First-principles data

formula & system & theory & remark & result \\
\hline
bilayer of α-In2Se3-type Ga2S3 (fourfold side down) sliding from AbBcA BcCaB to AbBcA CaAbC stacking & stacking written from the bottom layer up, anion sites capitalized & rev-vdW-DF2 & not checked against measurements; sensitive to the choice of valence shells; a change to the β form may be easier than sliding & sliding barrier (out of AbBcA BcCaB stacking) 17.65 meV per unit cell; sliding barrier per area (out of AbBcA BcCaB stacking) 1.558 meV/Å²; sliding barrier (out of AbBcA CaAbC stacking) 12.31 meV per unit cell \\
bilayer of α-In2Se3-type In2S3 (fourfold side down) on α-In2Se3-type In2S3 (fourfold side up) sliding from AcBbA BaAcB to AcBbA CbBaC stacking & stacking written from the bottom layer up, anion sites capitalized & LDA & not checked against measurements; a layer's own planes slip at some shifts, so it may keep its form only by symmetry; a change to the β form may be easier than sliding & sliding barrier (out of AcBbA CbBaC stacking) 20.86 meV per unit cell; sliding barrier per area (out of AcBbA CbBaC stacking) 1.647 meV/Å²; sliding barrier (out of AcBbA BaAcB stacking) 19.98 meV per unit cell \\
stack of two identically oriented WS$_2$ monolayers gliding from the AbA BcB to the AbA CaC arrangement & out-of-plane pressure of 4 GPa, stacking labeled bottom to top, anions in uppercase & rev-vdW-DF2 & not checked against measurements; sensitive to the choice of valence shells & sliding barrier 38.14 meV per unit cell; sliding barrier per area 4.382 meV/Å²; peak interlayer shear stress 1202 MPa \\
0°-aligned InSe bilayer with one layer shifting laterally from AbbA BccB to AbbA CaaC registry & out-of-plane pressure of 0.5 GPa, stacking labeled bottom to top, anions in uppercase & rev-vdW-DF2 & not checked against measurements; sensitive to the choice of valence shells & sliding barrier 25.92 meV per unit cell; sliding barrier per area 1.839 meV/Å²; peak interlayer shear stress 397 MPa \\
a bilayer of α-In2Se3-type Ga2Se3 (fourfold side down) sliding from AbBcA BaAcB to AbBcA CbBaC stacking & sites lettered from the bottom, anions in capitals & rev-vdW-DF2 & not checked against measurements; rough, as the gap is nearly or fully closed; sensitive to the choice of valence shells; a change to the β form may be easier than sliding & sliding barrier (out of AbBcA BaAcB stacking) 16.73 meV per unit cell; sliding barrier per area (out of AbBcA BaAcB stacking) 1.332 meV/Å²; sliding barrier (out of AbBcA CbBaC stacking) 16.18 meV per unit cell \\
an antiparallel bilayer of HfSe2 sliding from AbC AcB to AbC BaC stacking & under a vertical pressure of 4 GPa, sites lettered from the bottom, anions in capitals & optB86b-vdW & not checked against measurements; sensitive to the choice of valence shells & sliding barrier 36.84 meV per unit cell; sliding barrier per area 3.060 meV/Å²; peak interlayer shear stress 712 MPa \\
two-layer H-MoTe$_2$ slab in parallel orientation shearing from AbA-BcB to AbA-CaC stacking order & out-of-plane pressure of 1 GPa, stacking labeled bottom to top, anions in uppercase & rev-vdW-DF2 & not checked against measurements; sensitive to the choice of valence shells & sliding barrier 32.36 meV per unit cell; sliding barrier per area 3.011 meV/Å²; peak interlayer shear stress 749 MPa \\
bilayer of MoSSe (S-Mo-Se from the bottom) sliding from AbA BaB to AbA CbC stacking & stacking written from the bottom layer up, anion sites capitalized & r2SCAN+rVV10 & not checked against measurements & sliding barrier (out of AbA CbC stacking) 5.13 meV per unit cell; peak interlayer shear stress (out of AbA BaB stacking) 545 MPa \\